Simulation summary

According to DD-PBE0 on HSE06 geometries, sulfur substituting for oxygen in low quartz (silicon(IV) oxide) (spin-1/2 center with charge +1 and roughly C1 symmetry) has a spin population summed over all O atoms of 0.14 electrons, a spin population summed over all S atoms of 0.87 electrons and a spin population summed over all Si atoms of -0.01 electrons. At the r²SCAN on HSE06 geometries level, Pt on Zn's site in wurtzite ZnO in P63mc (charge +1, spin 1/2, about Cs symmetry) shows a spin population summed over all O atoms of 0.39 electrons, a spin population summed over all Pt atoms of 0.56 electrons and a spin population summed over all Zn atoms of 0.05 electrons.